DFT results

Task: estimate the DFT-HSE06 result for a Zr atom occupying a Ta lattice site in Fe₄TaSc (F4̄3m) (1 in 4).
Answer: substitution energy -0.5 eV

Task: estimate the TM result for a Tl atom occupying an In lattice site in Ga₂In₂Mg (P4/mbm) (1 in 12) (remark: doubtful: it includes the strain energy of another functional's geometry).
Answer: substitution energy 0.2 eV

Task: estimate the DFT-PBEsol result for a Na atom occupying a Ti lattice site in AlTi₂N (P6₃/mmc) (1 in 16).
Answer: substitution energy 3.6 eV

Q: What does DFT-HSE06 give for a Te atom occupying a Ti lattice site in ilmenite magnesium metatitanate (1 in 8)?
A: The substitution energy is 8.7 eV.